Crystal  Symmetry  System  Method  Remark  Result  lab value
Si dangling-bond centre with three Si neighbours near the interface of SiO2 and Si0.75Ge0.25(001) strained to Si  -  0.8 Å into the Si0.75Ge0.25 from interface 2, total charge 0, reaction: Si-H + H′2 → Si-H′ + HH′  DFT-r2SCAN  one path at one site in one model; only H's modes are counted; the same calculation in HSE06 missed its lab check  zero-point correction to the forward barrier (with hydrogen) -0.034 eV; zero-point correction to the forward barrier (with deuterium) -0.024 eV; zero-point correction to the reverse barrier (with hydrogen) -0.033 eV; zero-point correction to the reverse barrier (with deuterium) -0.023 eV; zero-point correction to the reaction energy (with hydrogen) -0.001 eV; zero-point correction to the reaction energy (with deuterium) -0.001 eV  -
bare W(110) surface  -  reaction Hf(MeCp)2Me(OMe) → C14H19HfO* + H* (by C-H scission; Hf(MeCp)2Me(OMe) = methoxo(methyl)bis(methylcyclopentadienyl)hafnium) at a full inhibitor layer of aniline (bound by aniline → C6H6N* + ½ H2; 2.0 per nm²), 1.48 nm² cell  rev-vdW-DF2//r2SCAN+rVV10  not checked against measurements  transition-state energy (relative to the separated reactants) -0.11 eV; activation barrier (from the adsorbed state) 0.82 eV; shift of the transition-state energy by the inhibitor (inhibited less uninhibited surface, each at its best site) 2.28 eV; reaction energy (from the separated reactants to the adsorbed products) -0.82 eV  -
alpha-quartz SiO2  P3221  O-site S (SO), charge +1, spin 1/2, about C1 symmetry, nucleus: S with 2 Si at 2.17 to 2.18 Å, part of the defect and with the most spin  DD-PBE0 on HSE06 geometries  the isotropic part lacks core polarization  isotropic ³³S hyperfine coupling a 33.9 MHz; axial ³³S hyperfine coupling b (A∥ = a + 2b) 85.9 MHz  -
gas-phase reaction ZrBr2 → ZrBr + Br  -  -  PBE0-D3(BJ)  a ground state's spin is unsure  Zr-Br distance to the leaving ligand in the reactant 2.495 Å; total Wiberg-Mayer bond order to the leaving ligand 1.01; relaxed force constant of the bond that breaks 181 N/m; Bader charge on the leaving ligand in the reactant -0.66 e; electronic dissociation energy to unrelaxed fragments 461 kJ/mol  -
NMe3 adsorbed on bare Cu2O(111)  -  coverage 0.81 per nm², intact  r2SCAN+rVV10  -  net Bader charge on the adsorbate 0.13 e; vacuum level shift on adsorption -0.93 eV  -
gas-phase reaction ZnHPh → ZnH + Ph  -  -  a collision-limit estimate on ωB97M-V//PBE0-D3(BJ)  not checked against measurements  log10 of an upper bound on the high-pressure rate constant in s⁻¹ (200 °C) -20.4; log10 of an upper bound on the high-pressure rate constant in s⁻¹ (300 °C) -13.7; log10 of an upper bound on the high-pressure rate constant in s⁻¹ (400 °C) -9.1  -
Nb3AsTe3  P63/m  r2SCAN structure  r2SCAN + Boltzmann transport with a constant mean free path  this method missed its lab check; so anisotropic that a polycrystal's value can lie far from the mean  ordinary weak-field Hall coefficient at 295 K (negative if electron-like) (field along a) -10.4 ×10⁻¹⁰ m³/C; ordinary weak-field Hall coefficient at 295 K (negative if electron-like) (field along c) -26.7 ×10⁻¹⁰ m³/C; ordinary weak-field Hall coefficient at 295 K (negative if electron-like) (averaged over directions) -15.8 ×10⁻¹⁰ m³/C  -
reduced-density amorphous InGaZnO4 (ρ = 4.75 g cm⁻³)  -  In atom (bonded to 5 O; to 4 O without the defect; 3.06 Å from the defect) at interstitial H (charge +1; as a hydroxyl; nearest metals Zn at 2.6 Å, Zn at 2.6 Å and In at 3.1 Å)  LAK on r2SCAN geometries  such values missed their lab check, which had only other elements; a learned potential made the glass  quadrupole coupling C_Q of ¹¹⁵In -316 MHz  -
ScAuAl  P-62c  r2SCAN structure  HSE06 + Boltzmann transport with a constant mean free path  not checked against measurements  transverse orbital magnetoresistance Δρ/ρ (averaged over three axes, with field times mean free path at 100 T nm) 3.4 %; transverse orbital magnetoresistance Δρ/ρ (averaged over three axes, with field times mean free path at 1000 T nm) 38 %; longitudinal orbital magnetoresistance Δρ/ρ (averaged over three axes, with field times mean free path at 100 T nm) 0.85 %; longitudinal orbital magnetoresistance Δρ/ρ (averaged over three axes, with field times mean free path at 1000 T nm) 6.8 %  -
hydrogenated amorphous silicon, with 10% H (modelled as H12Si108)  -  reaction Si-Si + H2 → Si-H + H-Si of one molecule with one Si-Si bond, at one 2.33 Å bond picked as typical, with the attacked Si bonded to 4 Si, and the leaving Si to 4 Si at angles of 89°, 111° and 134° to the bond  r2SCAN on r2SCAN+rVV10 geometries  barely checked against measurements; a learned potential made the glass; other bonds change too; probably about 0.2 eV too low, to judge by coupled cluster on molecules  activation barrier (from the molecule's lowest state beside the bond) 1.90 eV  -
wz-AlN:Mg,Ta with 16.7% Mg and 8.33% Ta as percentages of all cation sites  -  (0001) film at -1% biaxial strain, one quasi-random Al36Mg8Ta4N48 cell, uniform polarization reversal through the layered hexagonal structure  r2SCAN+rVV10  this method missed its lab check; real films switch at far lower fields  intrinsic coercive field from the path's steepest slope (forward) 35.1 MV/cm; intrinsic coercive field from the path's steepest slope (backward) 33.6 MV/cm  -
non-crystalline In–Ga–Zn oxide with [In]:[Ga]:[Zn] = 1:2:1  -  O atom (neighbours Ga at 1.89 Å (which has 4 O), Ga at 1.89 Å (4 O), Ga at 1.98 Å (5 O)), defect-free, quenched sample 3, 1 eV broadening, energy scale calibrated to ZnO's measured peak  r2SCAN with half a core hole  not checked against measurements; a learned potential made the glass  peak cross-section of the O K-edge absorption (1st of 3 peaks) 1.23 Mb; peak cross-section of the O K-edge absorption (2nd of 3 peaks) 1.27 Mb; peak cross-section of the O K-edge absorption (3rd of 3 peaks) 0.61 Mb  -
the gas-phase ion-pair formation e⁻ + TaEt → Ta⁺ + C2H5⁻ + e⁻  -  -  ωB97M-V//ωB97X-D3(BJ)  not checked against measurements; an atom's spin-orbit lowering may be too small  thermochemical threshold energy at 0 K 10.21 eV  -
perovskite SrTiO3 with 2 La for Sr and 2 Sc for Ti in 8 formula units  -  one quasi-random cell, stress-free, space group Cc, pseudocubic axes a ≤ b ≤ c  r2SCAN+rVV10  not checked against measurements; omits the quantum motion that keeps real SrTiO3 non-polar; includes local shifts around the defects  mean polar displacement of Ti along a 0.052 Å; mean polar displacement of Ti along b 0.052 Å; mean polar displacement of Ti along c 0.082 Å  -
Ti in place of one N atom in the top plane of the N-terminated ε-TaN(10-11) surface  -  Ti relaxes off the site  rev-vdW-DF2  this method missed its lab check on pure metals; magnetic, but relaxed without spin  substitution energy (Ti taken from solid Ti, N returned to gaseous NH3 minus 3/2 H2) 2.67 eV  -
dissociation of adsorbed Ir(cyclo[CCHCHCHCH])(C2H4)2 into Ir(C2H4)2* and cyclo[CCHCHCHCH]* on Ir(111)  -  -  RPBE//rev-vdW-DF2  the saddle has no imaginary mode on a rigid slab; the saddle is mainly another motion than the bond's breaking  activation barrier from the adsorbed reactant 0.69 eV  -
tetragonal (P42/nmc) ZrO2  -  clamped to the polar phase's (011) plane at -1% biaxial strain, in its own lowest orientation  r2SCAN+rVV10  -  effective coordination number of Zr 6.6; mean bond length of Zr 2.152 Å; effective coordination number of O 3.3; mean bond length of O 2.152 Å  -
interstitial O in amorphous In-Ga oxide (In:Ga = 1:2)  -  at a site where it rests at charge 0 as a peroxide ion, with O bonded to Ga at 1.90 Å, Ga at 2.05 Å, and O bonded to Ga at 1.97 Å, Ga at 2.01 Å  HSE06 (relaxed in HSE06)  a learned potential made the glass; not checked against measurements, and a related check on crystals missed; one site in one model  transition level below conduction band (-1/-2) 1.87 eV; transition level above valence band (-1/-2) 1.22 eV  -
Si  -  N–Au defect pair (NSi–AuSi), charge 0, spin 1, about C3v symmetry, nucleus: Si with 4 Si at 2.36 Å, 5.9 Å from the atom with the most spin, mean of 3 alike  DFT-HSE06  the ground state is unsure; the isotropic part lacks core polarization  principal ²⁹Si hyperfine value (smallest in size) -4.77 MHz; principal ²⁹Si hyperfine value (middle in size) -4.90 MHz; principal ²⁹Si hyperfine value (largest in size) -8.84 MHz  -
amorphous ternary oxide containing gallium and zinc in a mole ratio of 1 to 1  -  Zn atom (with a share of the trapped electrons; neighbours O at 1.99, 2.02 and 2.02 Å; nearest metal Ga at 2.62 Å; 1.97 Å from the defect) at an O vacancy holding one H (charge -1; as H on metal; the missing O was bonded to 1 Ga and 3 Zn; nearest metals Ga at 1.5 Å, Zn at 1.7 Å, Zn at 1.8 Å, Zn at 2.0 Å and Ga at 3.3 Å)  LAK ΔSCF on r2SCAN geometries  not checked against measurements; a learned potential made the glass; metals trap two of the electrons, and in HSE06 such forms are almost never as stable as charge +1; without the cell's charged background, about 0.2 eV higher per unit of positive charge  core-level Zn 2p binding-energy shift (relative to its element's mean in the defect-free film) 0.34 eV  -
reaction of BBr3 with HCOOH to form BBr2OCHO and HBr in the gas phase  -  -  r2SCAN-D4//ωB97X-D3(BJ)  -  reaction enthalpy at 298 K -22.3 kJ/mol  -
dissociation of adsorbed SiH3I into adsorbed SiH3 and I on the Ni/Si-terminated NiSi(111) surface  -  -  rev-vdW-DF2  not checked against measurements  reaction energy (each species adsorbed separately) -1.36 eV  -
gaseous HfI(NMe2)2  -  name: bis(dimethylamido)iodohafnium  binary-encounter-Bethe (BEB) theory on Hartree-Fock orbitals with an ωB97M-V threshold  not checked against measurements; Hartree-Fock's electronic state may differ from DFT's  total electron-impact ionization cross section at 50 eV 24.2 Å²; total electron-impact ionization cross section at 70 eV 25.0 Å²; total electron-impact ionization cross section at 100 eV 24.0 Å²; total electron-impact ionization cross section at 200 eV 18.6 Å²; total electron-impact ionization cross section at 500 eV 10.8 Å²; total electron-impact ionization cross section at 1000 eV 6.49 Å²  -
O-vacancy defect near the interface between Si2N2O and Si(001)  -  1.8 Å into the amorphous Si2N2O from interface 2, at a site bonded to 2 Si  DFT-r2SCAN  one site in one model; a lower state of another sort isn't counted; the same calculation in HSE06 missed its lab check  transition level above valence band of Si (+1/0) 0.35 eV  -
Al adatom on the Al/Zr-terminated (001) surface of CrB-type ZrAl  -  ideal cut  RPBE + transition-state theory with r2SCAN vibrations  the same calculation in r2SCAN missed its lab check on pure metals' adatoms; no saddle was resolved above the path's highest minimum; the saddle point is unconfirmed; uses lower magnetic states in which it wasn't relaxed; this ideal face wouldn't be stable in equilibrium  log10 of the defect's own diffusion coefficient in cm²/s at 300 °C (along [100]) -6.6  -
palladinite (PdO)  -  -  RPBE  -  lattice constant a 3.130 Å; lattice constant c 5.443 Å  a = 3.04 Å (B17 type)
H interstitial in a TiN(001)/monoclinic ZrO2(010)/TiN(001) stack containing 5.5 additional O per nm²  -  4.5 Å from the electrode's outer plane at interface 1, in the monoclinic ZrO2, 9.2×10¹³ per cm²  LAK  one site in one model; only one void was searched; not checked against measurements  formation energy at the electrode's Fermi level (against H2 molecules) 0.49 eV  -
the gas-phase dissociation CHF2I → CHFI + F  -  -  PBE0-D3(BJ)//ωB97X-D3(BJ)  not checked against measurements  bond dissociation energy at 0 K 4.84 eV  -
ethanol adsorbed on clean Ti(0001)  -  coverage 0.84 per nm², reacted: split into C2H5O (on Ti) and H (on Ti), 1 O-H bond opened  rev-vdW-DF2  the same calculation in r2SCAN+rVV10 missed its lab check; the program warned about an electronic state; other products may be lower  reactive adsorption energy from the gas (negative if exothermic) -3.76 eV  -
surface step NH3* + Br* ⟶ NH2* + HBr* on NbSi2(10-12) terminated by Si  -  -  rev-vdW-DF2  not checked against measurements  reaction energy (each species adsorbed separately) 0.93 eV  -
t-phase Hf0.5Zr0.5O2 (space group P42/nmc) with 6.25 cation% Ge  -  clamped to the polar phase's (001) plane at -1% biaxial strain, in its own lowest orientation, one quasi-random Hf15Zr15Ge2O64 cell  r2SCAN+rVV10  -  volume per cation site 32.96 Å³; mean in-plane stress (positive if tensile) -3.8 GPa  -
amorphous ternary oxide containing indium and zinc in a mole ratio of 1 to 1  -  O atom (bonded to 1 In and 3 Zn at 1.93 to 2.22 Å), defect-free, quenched sample 3  DFT-r2SCAN  such values missed their lab check; a learned potential made the glass  quadrupole coupling C_Q of ¹⁷O -1.49 MHz; field-gradient asymmetry η 0.29  -